Computed values

[r2SCAN+rVV10 shifted to the HSE06 gap] (CH3NH3)2KRuBr6 (P-3m1): n_o(589 nm) = 2.19, refractive index for 589 nm light polarised parallel to the c-axis = 1.88
[r2SCAN] RuZn4 (#87): absorptive part ε_2 of the interband dielectric function averaged from 800 to 2500 nm = 30
[r2SCAN] Sr5In2As (#140): absolute value of eQV_zz/h at the arsenic nucleus = 19.0 MHz, max. NQR freq. (As) = 9.52 MHz
[r2SCAN] Mg3Zn4Ga4 (#71): number of 3d electrons per zinc atom in filled states = 10, occupied Zn 3d band center relative to the Fermi level = -7.97 eV, number of 4s electrons per gallium atom in filled states = 1.5, occupied Ga 4s band center relative to the Fermi level = -6.84 eV, number of 4p electrons per gallium atom in filled states = 3.3, occupied Ga 4p band center relative to the Fermi level = -3.38 eV
[r2SCAN+rVV10] GdFeO3-type barium zirconium trisulfide: elastic stiffness C44 = 36.5 GPa, elastic stiffness C55 = 45.0 GPa, elastic stiffness C66 = 38.9 GPa
[r2SCAN] Pt2Au2Zn3 (#12): distance between the nearest platinum and zinc atoms = 2.55 Å, distance between the nearest gold and zinc atoms = 2.66 Å
[r2SCAN] La3Zn8Ga3 (#12): interband imaginary permittivity ε″ at 3 eV = 12, interband imaginary permittivity ε″ at 5 eV = 7.8
[r2SCAN] Ba3PdAu (#12): intraband plasma frequency = 2.52 eV, Fermi-surface rms average of v_F = 3.68 ×10⁵ m/s, figure of merit ρ_0λ = 30.7 ×10⁻¹⁶ Ω m², smallest principal plasma frequency = 2.40 eV, highest plasma frequency ω_p in any direction = 2.65 eV, ρλ product along the best axis = 27.2 ×10⁻¹⁶ Ω m²